Relaxed structures from a DFT study of interstitial H in amorphous In-Mg oxide (In:Mg = 5:1)

They can include metastable forms and reference structures, such as a clean host or a free molecule. Learned potentials proposed many of the starting structures, and made any amorphous part.

A periodic cell (HIn50Mg10O85, charge +1), relaxed in r2SCAN:
146
Lattice="12.3661 0 0 0 12.3661 0 0 0 12.3661" pbc="T T T"
In 11.583 4.193 0.084
In 6.638 11.189 0.108
O 4.269 3.072 0.388
O 11.769 6.232 0.368
In 5.028 5.244 0.519
O 11.203 12.029 0.761
O 2.019 1.204 0.85
Mg 10.072 1.463 0.914
O 9.638 3.603 0.859
In 10.929 8.017 1.091
O 8.476 11.556 1.13
In 2.291 3.322 1.171
O 3.766 8.672 1.323
In 1.702 9.386 1.255
O 6.736 4.113 1.393
In 5.778 2.132 1.688
O 1.6 6.995 1.702
H 7.879 0.562 1.768
Mg 6.925 7.967 1.78
O 8.954 8.405 1.783
O 6.451 9.892 1.778
O 0.296 3.82 1.893
O 4.559 0.32 1.985
O 3.419 4.979 2.075
O 12.12 9.568 2.105
O 5.603 6.578 2.217
O 7.686 1.386 2.3
In 4.558 10.398 2.302
O 2.504 10.839 2.57
In 3.489 7.095 2.667
In 0.29 5.743 2.768
In 11.601 11.471 2.775
In 2.586 0.576 2.873
O 10.375 1.815 2.927
In 8.223 10.289 2.858
In 9.479 3.771 3.021
O 11.286 7.209 3.088
O 8.552 5.623 3.205
O 2.319 2.635 3.268
In 6.54 5.148 3.368
O 0.503 0.539 3.48
In 12.36 2.565 3.58
O 5.384 3.285 3.626
O 1.99 8.369 3.836
O 9.805 11.34 3.763
In 9.331 7.457 3.956
O 7.492 8.556 3.989
Mg 12.286 8.806 4.034
In 3.384 4.224 4.107
O 11.248 4.405 4.083
In 8.72 0.825 4.156
O 4.677 10.096 4.402
O 7.088 11.571 4.393
O 1.521 5.326 4.511
Mg 2.56 10.195 4.546
O 4.048 6.353 4.633
O 8.323 2.981 4.698
O 10.493 8.935 4.932
O 3 12.329 4.886
O 0.568 10.598 4.999
In 5.026 12.07 5.256
Mg 1.069 0.274 5.412
O 6.697 5.176 5.532
In 2.283 7.249 5.534
In 6.522 9.645 5.512
O 0.584 2.418 5.638
In 6.154 3.072 5.624
Mg 9.905 10.613 5.795
In 12.296 4.886 5.882
O 9.523 0.287 6.054
O 4.16 3.96 6.118
O 9.251 6.734 6.054
O 0.203 7.138 6.191
O 6.153 1.138 6.3
In 8.798 4.633 6.266
O 2.596 9.273 6.383
In 4.984 6.087 6.525
Mg 10.796 7.977 6.613
O 5.871 8.064 6.871
O 8.221 9.737 6.871
O 10.696 4.04 7.013
In 0.845 10.22 7.122
O 5.316 10.971 7.135
O 0.393 0.02 7.275
In 8.282 1.223 7.339
In 11.743 2.164 7.276
O 7.602 3.176 7.335
O 11.073 9.97 7.441
In 2.743 3.225 7.469
O 3.119 6.882 7.507
In 7.833 7.529 7.483
O 1.174 4.787 7.582
O 3.46 1.303 7.657
In 4.083 9.407 7.857
Mg 5.292 0.621 8.07
In 0.916 6.942 8.203
O 8.295 5.581 8.277
O 10.257 1.317 8.479
O 5.509 5.721 8.503
O 11.095 7.086 8.563
Mg 11.282 11.901 8.586
O 0.944 2.386 8.698
O 2.595 10.841 8.668
O 7.334 0.065 8.824
In 1.973 0.484 8.92
O 0.671 8.95 8.937
In 8.135 10.477 8.875
In 6.825 4.215 9.08
O 8.643 8.381 9.23
O 5.86 2.221 9.322
O 3.279 4.074 9.415
In 9.971 5.61 9.479
In 10.954 8.992 9.515
In 3.802 6.293 9.585
O 10.055 10.925 9.72
In 1.109 4.153 9.787
O 3.904 8.549 9.833
O 1.608 6.224 9.968
O 0.243 12.203 10.034
O 11.304 4.196 10.208
In 10.388 2.219 10.328
O 8.461 3.254 10.322
In 2.057 9.745 10.377
O 3.255 1.075 10.557
In 7.361 1.353 10.566
In 4.39 2.829 10.671
O 7.751 10.286 10.988
O 6.061 4.448 11.101
O 8.979 6.096 11.264
In 8.245 8.106 11.313
O 9.188 0.858 11.466
O 10.285 8.947 11.615
O 3.794 6.484 11.723
O 1.133 8.532 11.79
Mg 4.676 8.469 11.845
In 9.727 11.109 11.821
O 1.388 4.293 11.87
In 0.515 0.329 12.01
O 11.628 2.096 11.999
O 6.07 0.894 12.129
In 8.024 4.45 12.115
In 1.551 6.497 12.059
O 4.712 10.592 12.062
O 1.945 11.063 12.07
O 6.484 7.701 12.207
In 3.663 0.017 12.268

A periodic cell (HIn50Mg10O85, charge +1), relaxed in HSE06:
146
Lattice="12.3661 0 0 0 12.3661 0 0 0 12.3661" pbc="T T T"
In 11.586 4.208 0.092
In 6.626 11.165 0.1
O 11.767 6.25 0.334
O 4.267 3.067 0.38
In 5.018 5.218 0.517
O 11.195 12.04 0.743
O 2.007 1.205 0.848
Mg 10.082 1.486 0.902
O 9.642 3.63 0.87
In 10.917 8.011 1.091
O 8.463 11.524 1.115
In 2.289 3.317 1.17
In 1.711 9.389 1.259
O 6.733 4.096 1.382
O 3.767 8.667 1.352
In 5.78 2.117 1.677
O 1.608 6.965 1.706
H 7.868 0.542 1.764
Mg 6.918 7.977 1.765
O 8.957 8.396 1.805
O 6.438 9.901 1.791
O 0.303 3.83 1.893
O 4.539 0.323 1.966
O 3.429 4.965 2.076
O 12.123 9.574 2.091
O 5.615 6.561 2.198
O 7.672 1.352 2.306
In 4.555 10.395 2.325
O 2.512 10.834 2.571
In 3.49 7.078 2.668
In 11.58 11.476 2.741
In 0.299 5.742 2.786
In 2.579 0.571 2.874
O 10.371 1.821 2.918
In 8.212 10.29 2.858
In 9.495 3.772 3.04
O 11.288 7.204 3.075
O 8.556 5.609 3.233
O 2.318 2.63 3.258
In 6.548 5.136 3.351
O 0.493 0.522 3.458
In 12.361 2.554 3.567
O 5.391 3.289 3.619
O 9.803 11.337 3.747
O 1.985 8.358 3.849
In 9.331 7.458 3.95
O 7.507 8.573 4.001
Mg 12.287 8.817 4.021
In 3.385 4.215 4.104
O 11.27 4.4 4.072
In 8.716 0.817 4.152
O 4.677 10.103 4.419
O 7.08 11.559 4.402
O 1.525 5.318 4.515
O 4.04 6.351 4.63
Mg 2.554 10.187 4.557
O 8.33 2.97 4.701
O 10.498 8.922 4.931
O 3.003 12.333 4.88
O 0.578 10.59 5.018
In 5.018 12.064 5.277
Mg 1.054 0.26 5.403
O 6.69 5.164 5.519
In 2.281 7.245 5.541
In 6.527 9.644 5.514
O 0.549 2.376 5.615
In 6.157 3.075 5.609
Mg 9.897 10.599 5.795
In 12.304 4.88 5.878
O 9.489 0.271 6.048
O 4.154 3.953 6.104
O 9.245 6.733 6.058
O 0.209 7.11 6.212
O 6.136 1.151 6.288
In 8.791 4.636 6.28
O 2.592 9.265 6.408
In 4.99 6.089 6.515
Mg 10.808 7.965 6.606
O 5.897 8.049 6.862
O 8.212 9.746 6.88
O 10.698 4.031 6.97
In 0.839 10.221 7.129
O 5.311 10.978 7.147
O 0.406 0.01 7.283
In 8.296 1.242 7.332
In 11.77 2.185 7.286
O 7.599 3.18 7.337
O 11.076 9.953 7.437
In 2.773 3.251 7.498
O 3.109 6.846 7.495
In 7.849 7.54 7.479
O 1.168 4.765 7.583
O 3.466 1.327 7.686
In 4.071 9.446 7.87
Mg 5.303 0.659 8.067
In 0.914 6.938 8.212
O 8.297 5.587 8.291
O 10.278 1.345 8.474
O 5.482 5.684 8.49
O 11.094 7.088 8.581
Mg 11.299 11.928 8.602
O 0.956 2.394 8.704
O 2.584 10.848 8.687
O 7.362 0.088 8.813
In 1.983 0.493 8.926
O 0.664 8.949 8.948
In 8.152 10.499 8.865
In 6.826 4.22 9.089
O 8.643 8.396 9.222
O 5.868 2.229 9.342
O 3.272 4.069 9.441
In 9.961 5.638 9.507
In 10.947 9 9.499
In 3.801 6.295 9.578
O 10.069 10.93 9.714
In 1.102 4.155 9.792
O 3.898 8.55 9.813
O 1.613 6.217 9.966
O 0.253 12.245 10.04
O 11.291 4.21 10.207
In 10.379 2.237 10.327
O 8.452 3.249 10.336
In 2.059 9.742 10.378
O 3.272 1.06 10.569
In 7.365 1.347 10.57
In 4.388 2.816 10.673
O 7.752 10.316 10.962
O 6.07 4.455 11.106
O 8.947 6.106 11.267
In 8.242 8.127 11.29
O 9.195 0.865 11.458
O 10.274 8.956 11.613
O 3.807 6.476 11.715
O 1.202 8.522 11.802
In 9.714 11.121 11.811
O 1.383 4.295 11.872
Mg 4.665 8.467 11.857
In 0.507 0.344 12.009
O 11.619 2.117 11.991
O 6.097 0.877 12.133
In 8.024 4.447 12.118
In 1.558 6.49 12.062
O 4.699 10.587 12.069
O 1.924 11.065 12.066
O 6.494 7.77 12.195
In 3.643 12.364 12.274

A periodic cell (HIn50Mg10O85, charge +1), relaxed in r2SCAN:
146
Lattice="12.3661 0 0 0 12.3661 0 0 0 12.3661" pbc="T T T"
In 11.583 4.1 0.104
In 6.727 11.246 0.145
O 11.723 6.171 0.377
O 4.344 3.064 0.471
In 5.004 5.239 0.565
O 11.223 12.073 0.651
O 9.615 3.547 0.825
O 2.066 1.185 0.851
In 10.954 8.014 1.047
Mg 9.415 1.216 1.129
O 8.598 11.563 1.112
In 2.313 3.298 1.188
In 1.688 9.428 1.222
O 6.805 4.24 1.333
O 3.733 8.69 1.283
Mg 6.949 7.989 1.592
O 1.535 7.013 1.689
In 5.851 2.078 1.817
O 6.523 9.886 1.799
O 0.3 3.776 1.892
O 8.963 8.394 1.885
O 4.599 0.284 2.026
H 7.225 4.735 2.075
O 3.408 5.006 2.088
O 5.585 6.68 2.14
O 12.101 9.597 2.078
In 4.58 10.391 2.254
O 7.827 1.713 2.385
In 3.425 7.108 2.618
O 2.517 10.83 2.573
In 11.568 11.544 2.646
In 0.275 5.7 2.756
In 8.292 10.286 2.821
In 2.596 0.57 2.88
O 10.361 1.743 2.95
In 9.296 3.655 3.031
O 11.308 7.208 3.048
O 8.321 5.564 3.194
O 2.299 2.624 3.269
O 0.504 0.509 3.465
In 12.287 2.525 3.548
O 5.306 3.132 3.629
O 9.849 11.311 3.745
O 2.025 8.347 3.828
In 9.381 7.368 3.904
O 11.189 4.411 4.048
In 6.418 6.278 3.98
Mg 12.279 8.837 3.998
In 8.675 0.773 4.142
In 3.459 4.169 4.079
O 7.323 8.218 4.109
O 7.152 11.464 4.339
O 4.699 10.126 4.37
O 1.601 5.335 4.491
Mg 2.585 10.181 4.537
O 4.237 6.406 4.619
O 8.405 2.982 4.876
O 10.458 8.899 4.892
O 2.974 12.31 4.897
O 0.601 10.546 5.021
In 4.998 12.099 5.244
Mg 1.035 0.23 5.384
In 6.241 3.116 5.493
In 2.303 7.235 5.526
In 6.492 9.655 5.516
O 0.521 2.44 5.602
In 12.337 4.815 5.834
O 6.698 5.254 5.757
Mg 9.921 10.592 5.769
O 9.499 0.239 6.033
O 9.27 6.691 6.014
O 4.18 3.988 6.132
O 6.187 1.156 6.204
O 0.216 7.088 6.162
In 8.849 4.604 6.331
O 2.66 9.228 6.368
Mg 10.814 7.944 6.569
In 4.891 6.029 6.695
O 8.214 9.72 6.811
O 5.835 8.05 6.889
O 10.743 4.06 7.08
In 0.889 10.185 7.11
O 5.344 10.976 7.106
O 0.421 0.018 7.258
In 8.338 1.274 7.303
In 11.791 2.177 7.31
O 7.567 3.18 7.37
In 7.829 7.516 7.416
O 11.093 9.949 7.399
In 2.788 3.232 7.51
O 3.063 6.814 7.518
O 3.505 1.304 7.637
O 1.17 4.713 7.581
In 4.112 9.411 7.874
Mg 5.356 0.676 8.011
In 0.884 6.859 8.186
O 8.28 5.599 8.28
O 10.3 1.3 8.482
O 11.079 7.086 8.514
O 5.484 5.768 8.647
O 2.618 10.813 8.614
Mg 11.335 11.88 8.557
O 0.99 2.333 8.724
O 7.348 0.102 8.766
In 8.138 10.515 8.808
In 2.031 0.452 8.888
O 0.679 8.895 8.888
In 6.798 4.224 9.083
O 8.649 8.424 9.138
O 5.834 2.23 9.335
In 9.991 5.594 9.431
O 3.279 4.06 9.468
In 10.959 8.99 9.454
In 3.743 6.304 9.667
O 10.068 10.926 9.661
O 3.852 8.562 9.849
In 1.101 4.072 9.861
O 1.562 6.181 9.975
O 0.375 11.927 10.003
O 11.296 4.222 10.21
In 10.379 2.217 10.346
O 8.466 3.252 10.262
In 1.942 9.809 10.348
In 7.346 1.353 10.528
O 3.256 1.075 10.575
In 4.405 2.827 10.735
O 7.762 10.342 10.944
O 6.079 4.423 11.142
O 8.979 6.139 11.2
In 8.226 8.136 11.17
O 9.16 0.869 11.455
O 10.258 8.932 11.584
O 11.933 2.144 11.673
In 9.778 11.11 11.749
O 3.769 6.498 11.777
Mg 4.646 8.511 11.811
O 1.038 8.555 11.777
In 0.57 0.328 11.945
O 1.437 4.32 11.919
In 8.088 4.462 12.014
In 1.484 6.51 12.054
O 6.478 7.763 12.085
O 2.012 11.057 12.084
O 6.107 0.919 12.152
O 4.794 10.619 12.151
In 3.718 0.03 12.287

A periodic cell (HIn50Mg10O85, charge +1), relaxed in HSE06:
146
Lattice="12.3661 0 0 0 12.3661 0 0 0 12.3661" pbc="T T T"
In 11.593 4.122 0.096
In 6.734 11.224 0.169
O 11.749 6.192 0.334
O 4.347 3.063 0.456
In 5.011 5.213 0.575
O 11.285 12.047 0.56
O 2.08 1.197 0.804
O 9.624 3.613 0.831
In 10.959 7.998 1.03
Mg 9.383 1.201 1.147
O 8.65 11.536 1.052
In 2.318 3.305 1.17
In 1.766 9.412 1.213
O 6.808 4.17 1.34
O 3.816 8.735 1.377
O 1.573 6.991 1.68
Mg 6.893 8.063 1.702
In 5.856 2.04 1.84
O 0.322 3.825 1.873
O 8.969 8.399 1.881
O 6.547 9.996 1.908
O 4.552 0.299 1.98
O 12.159 9.541 2.023
H 7.213 4.663 2.081
O 3.415 4.988 2.087
O 5.59 6.629 2.131
O 7.796 1.56 2.416
In 4.612 10.477 2.378
In 11.707 11.505 2.507
In 3.448 7.091 2.616
O 2.521 10.847 2.571
In 0.297 5.732 2.769
In 8.474 10.298 2.765
In 2.588 0.591 2.868
O 10.36 1.852 2.91
O 11.278 7.203 3.037
In 9.358 3.723 3.055
O 2.301 2.635 3.244
O 8.318 5.551 3.193
O 0.497 0.542 3.369
In 12.302 2.556 3.51
O 5.298 3.112 3.634
O 10.044 11.421 3.618
O 2.064 8.341 3.818
In 9.319 7.357 3.89
O 11.227 4.448 4.029
In 6.398 6.209 3.977
Mg 12.201 8.848 3.977
In 8.806 0.781 4.12
In 3.456 4.165 4.074
O 7.225 8.136 4.08
O 1.593 5.342 4.499
Mg 2.51 10.196 4.522
O 4.723 10.412 4.509
O 7.714 11.13 4.52
O 4.222 6.366 4.614
O 10.342 8.922 4.837
O 8.408 2.997 4.861
O 2.735 12.318 4.905
O 0.539 10.494 4.982
Mg 0.818 0.177 5.312
In 6.253 3.038 5.476
In 2.283 7.247 5.52
In 6.483 9.706 5.477
O 0.452 2.384 5.555
Mg 9.655 10.616 5.645
O 6.654 5.183 5.748
In 12.323 4.837 5.832
In 4.507 12.208 5.807
O 9.557 0.3 6.032
O 9.214 6.7 6.017
O 4.141 3.948 6.125
O 6.147 1.094 6.237
O 0.192 7.108 6.156
In 8.814 4.607 6.35
O 2.638 9.26 6.358
Mg 10.769 7.98 6.527
In 4.872 6.007 6.679
O 5.807 8.046 6.862
O 8.127 9.694 6.902
O 10.73 4.047 7.018
In 0.83 10.16 7.083
O 0.404 12.345 7.235
In 8.367 1.277 7.306
In 11.795 2.191 7.291
O 5.298 10.984 7.334
O 7.562 3.157 7.38
In 7.795 7.539 7.435
O 11.053 9.901 7.364
In 2.811 3.186 7.51
O 3.054 6.839 7.493
O 3.588 1.192 7.553
O 1.155 4.715 7.57
In 4.081 9.347 7.888
Mg 5.471 0.693 8.183
In 0.857 6.857 8.183
O 8.262 5.603 8.292
O 10.326 1.34 8.487
O 11.061 7.07 8.503
Mg 11.32 11.898 8.533
O 1.079 2.328 8.634
O 5.441 5.722 8.628
O 2.571 10.771 8.607
O 7.411 0.143 8.808
In 2.042 0.406 8.848
In 8.104 10.509 8.845
O 0.643 8.886 8.894
In 6.801 4.229 9.098
O 8.629 8.401 9.181
O 5.86 2.252 9.404
In 10.912 8.985 9.397
O 3.274 4.01 9.45
In 9.962 5.635 9.464
O 10.061 10.926 9.627
In 3.746 6.304 9.672
In 1.097 4.07 9.825
O 3.855 8.535 9.853
O 1.589 6.17 9.951
O 0.361 12.02 9.964
O 11.296 4.248 10.175
In 10.384 2.249 10.347
O 8.469 3.269 10.287
In 1.956 9.767 10.332
O 3.33 1.022 10.509
In 7.383 1.377 10.585
In 4.391 2.821 10.75
O 7.775 10.368 10.948
O 6.098 4.464 11.153
O 8.964 6.159 11.225
In 8.236 8.162 11.222
O 9.203 0.901 11.467
O 11.958 2.192 11.637
O 10.275 8.94 11.575
In 9.807 11.126 11.702
O 3.796 6.489 11.781
O 1.167 8.523 11.785
In 0.595 0.369 11.89
O 1.453 4.313 11.883
Mg 4.665 8.534 11.853
In 8.088 4.481 12.033
In 1.514 6.483 12.046
O 2.003 11.052 12.044
O 4.816 10.62 12.124
O 6.162 0.906 12.185
O 6.506 7.876 12.166
In 3.709 12.358 12.26

A periodic cell (HIn50Mg10O85, charge +1), relaxed in r2SCAN:
146
Lattice="12.3661 0 0 0 12.3661 0 0 0 12.3661" pbc="T T T"
In 11.623 4.07 0.093
In 6.749 11.278 0.193
O 4.356 3.074 0.429
O 11.749 6.13 0.436
In 5.066 5.33 0.51
O 11.221 12.101 0.66
O 9.664 3.499 0.783
O 2.245 1.125 0.853
In 10.956 8.001 1.047
Mg 9.452 1.203 1.12
O 8.624 11.564 1.147
In 2.369 3.304 1.188
In 1.688 9.397 1.248
O 3.723 8.627 1.27
O 6.78 4.306 1.375
In 5.95 2.291 1.716
O 1.56 6.979 1.697
Mg 6.961 7.968 1.738
O 8.973 8.372 1.756
O 6.533 9.894 1.778
O 0.356 3.722 1.877
O 3.458 4.994 2.063
O 12.103 9.637 2.068
O 5.581 6.681 2.249
O 7.871 1.774 2.32
In 4.601 10.261 2.272
O 4.997 0.37 2.479
O 2.619 10.869 2.518
In 0.216 5.691 2.707
In 3.437 7.079 2.661
In 11.521 11.573 2.673
In 8.298 10.255 2.85
In 2.638 0.564 2.91
H 5.778 0.074 3.026
O 10.383 1.688 2.953
In 9.325 3.616 2.969
O 11.305 7.242 3.059
O 2.416 2.605 3.261
O 8.571 5.565 3.253
O 0.542 0.513 3.415
In 6.528 5.279 3.418
In 12.29 2.516 3.545
O 5.434 3.404 3.63
O 1.992 8.402 3.795
O 9.806 11.331 3.783
In 9.356 7.42 3.937
O 11.198 4.367 4.002
O 7.523 8.568 3.998
Mg 12.264 8.859 3.984
In 8.628 0.808 4.143
In 3.395 4.239 4.107
O 6.987 11.674 4.232
O 1.504 5.317 4.449
O 4.685 10.109 4.398
Mg 2.561 10.2 4.532
O 4.023 6.365 4.642
O 8.35 2.978 4.827
O 10.485 8.926 4.915
O 2.936 12.289 4.917
O 0.569 10.582 4.998
Mg 0.996 0.243 5.378
In 4.934 12.084 5.355
In 2.246 7.256 5.506
In 6.498 9.655 5.488
O 0.515 2.382 5.59
In 6.175 3.098 5.622
O 6.689 5.226 5.573
In 12.29 4.839 5.81
Mg 9.905 10.603 5.791
O 9.447 0.247 6.047
O 9.247 6.739 6.042
O 4.162 3.964 6.122
O 0.193 7.096 6.166
O 6.137 1.154 6.294
In 8.798 4.64 6.26
O 2.61 9.253 6.35
In 4.95 6.094 6.542
Mg 10.802 7.956 6.579
O 8.185 9.767 6.838
O 5.844 8.077 6.863
O 10.699 4.058 7.007
In 0.846 10.191 7.098
O 5.316 10.962 7.156
O 0.379 0.007 7.254
In 8.3 1.264 7.341
In 11.74 2.188 7.285
O 7.575 3.195 7.375
In 7.821 7.545 7.446
O 11.065 9.958 7.418
In 2.753 3.224 7.48
O 1.15 4.729 7.545
O 3.079 6.874 7.51
O 3.472 1.286 7.599
In 4.071 9.376 7.856
Mg 5.308 0.673 8.086
In 0.872 6.86 8.181
O 8.271 5.608 8.268
O 10.273 1.317 8.495
O 5.468 5.742 8.522
O 11.055 7.083 8.521
O 2.593 10.804 8.623
Mg 11.296 11.889 8.573
O 0.962 2.347 8.678
O 7.311 0.101 8.82
In 1.973 0.445 8.84
O 0.647 8.89 8.881
In 8.092 10.51 8.857
In 6.804 4.252 9.084
O 8.595 8.424 9.2
O 5.822 2.244 9.346
O 3.253 4.07 9.421
In 9.959 5.601 9.451
In 10.921 8.988 9.457
In 3.744 6.298 9.579
O 10.029 10.932 9.677
In 1.083 4.074 9.836
O 3.861 8.573 9.856
O 1.549 6.177 9.967
O 0.34 11.953 10.004
O 11.283 4.218 10.203
O 8.447 3.264 10.309
In 1.923 9.756 10.334
In 10.357 2.219 10.37
O 3.245 1.11 10.476
In 7.32 1.383 10.561
In 4.382 2.885 10.707
O 7.734 10.318 11.003
O 6.066 4.461 11.101
O 8.975 6.135 11.232
In 8.219 8.13 11.28
O 9.135 0.857 11.464
O 11.977 2.128 11.64
O 10.284 8.933 11.574
O 3.772 6.49 11.707
O 1.05 8.524 11.797
Mg 4.649 8.457 11.812
In 9.78 11.096 11.769
O 1.465 4.293 11.898
In 0.578 0.311 11.957
O 1.988 11.03 12.048
In 8.072 4.482 12.095
In 1.525 6.484 12.057
In 3.694 12.348 12.1
O 6.036 0.904 12.171
O 6.46 7.689 12.186
O 4.784 10.643 12.271

A periodic cell (HIn50Mg10O85, charge +1), relaxed in HSE06:
146
Lattice="12.3661 0 0 0 12.3661 0 0 0 12.3661" pbc="T T T"
In 11.627 4.088 0.093
In 6.738 11.261 0.196
O 4.36 3.066 0.421
O 11.77 6.147 0.401
In 5.067 5.301 0.519
O 11.233 12.053 0.627
O 2.251 1.12 0.803
O 9.668 3.564 0.787
In 10.928 7.974 1.046
Mg 9.434 1.177 1.129
O 8.627 11.542 1.121
In 2.375 3.302 1.181
In 1.733 9.381 1.239
O 3.77 8.659 1.348
O 6.779 4.289 1.363
In 5.964 2.269 1.717
O 1.592 6.938 1.699
Mg 6.943 8.002 1.75
O 8.97 8.367 1.79
O 6.508 9.924 1.804
O 0.372 3.741 1.866
O 12.14 9.576 2.026
O 3.478 4.975 2.067
O 5.595 6.661 2.241
O 7.878 1.777 2.325
In 4.618 10.316 2.383
O 4.945 0.407 2.51
O 2.617 10.88 2.507
In 11.566 11.501 2.611
In 0.227 5.693 2.717
In 3.453 7.062 2.662
In 2.612 0.571 2.896
O 10.364 1.723 2.931
In 8.316 10.271 2.861
In 9.311 3.613 2.972
O 11.281 7.214 3.045
H 5.627 0.152 3.171
O 2.419 2.602 3.237
O 0.507 0.515 3.327
O 8.557 5.546 3.291
In 6.523 5.259 3.412
In 12.262 2.517 3.508
O 5.44 3.398 3.626
O 9.904 11.319 3.748
O 2.001 8.393 3.798
In 9.311 7.429 3.931
O 11.216 4.369 3.988
O 7.497 8.602 4.028
Mg 12.234 8.825 3.965
In 8.688 0.78 4.129
In 3.394 4.225 4.103
O 7.21 11.588 4.204
O 1.508 5.31 4.451
Mg 2.485 10.216 4.518
O 4.66 10.352 4.516
O 4.01 6.354 4.647
O 8.353 2.959 4.841
O 10.466 8.89 4.908
O 2.707 12.298 4.914
O 0.49 10.541 4.977
Mg 0.799 0.204 5.322
O 0.425 2.311 5.547
In 2.247 7.263 5.508
In 6.521 9.87 5.459
In 6.185 3.049 5.602
O 6.663 5.189 5.567
In 12.287 4.847 5.795
Mg 9.927 10.593 5.763
In 4.471 12.204 5.827
O 9.494 0.252 6.049
O 9.218 6.741 6.042
O 4.147 3.92 6.104
O 0.203 7.08 6.175
O 6.085 1.112 6.293
In 8.773 4.645 6.262
O 2.595 9.279 6.345
In 4.97 6.117 6.525
Mg 10.802 7.93 6.567
O 5.838 8.119 6.834
O 8.162 9.824 6.853
O 10.695 4.074 6.98
In 0.823 10.174 7.094
In 8.348 1.278 7.32
In 11.764 2.233 7.294
O 5.28 10.985 7.329
O 0.383 12.33 7.252
O 7.572 3.179 7.375
In 7.811 7.605 7.397
O 11.062 9.912 7.404
O 3.545 1.184 7.523
In 2.804 3.195 7.49
O 1.156 4.711 7.53
O 3.087 6.904 7.502
In 4.07 9.319 7.853
Mg 5.42 0.697 8.216
In 0.868 6.846 8.186
O 8.254 5.63 8.258
O 10.312 1.36 8.495
O 5.431 5.701 8.497
O 11.056 7.065 8.525
O 1.06 2.341 8.616
O 2.563 10.764 8.623
Mg 11.308 11.924 8.583
O 7.383 0.151 8.834
In 1.994 0.404 8.82
O 0.631 8.873 8.897
In 8.108 10.537 8.858
In 6.816 4.268 9.083
O 8.588 8.442 9.173
O 5.865 2.272 9.388
O 3.266 4.022 9.421
In 9.947 5.594 9.437
In 10.903 8.976 9.429
In 3.76 6.294 9.586
O 10.054 10.928 9.668
In 1.099 4.068 9.814
O 3.877 8.549 9.858
O 1.59 6.158 9.951
O 0.333 12.085 9.99
O 11.302 4.22 10.169
O 8.466 3.278 10.322
In 1.968 9.689 10.32
O 3.377 1.044 10.385
In 10.37 2.233 10.38
In 7.362 1.405 10.596
In 4.405 2.872 10.722
O 7.74 10.344 10.985
O 6.081 4.482 11.097
O 8.963 6.143 11.204
In 8.214 8.137 11.24
O 9.171 0.866 11.467
O 10.272 8.922 11.565
O 11.962 2.15 11.666
O 3.799 6.48 11.716
O 1.166 8.486 11.8
In 9.772 11.087 11.754
O 1.477 4.279 11.877
Mg 4.661 8.468 11.856
In 0.559 0.324 11.952
O 1.953 11.017 12.001
In 8.077 4.501 12.096
In 1.548 6.453 12.059
In 3.652 12.302 12.056
O 6.092 0.905 12.188
O 6.485 7.749 12.188
O 4.779 10.649 12.255
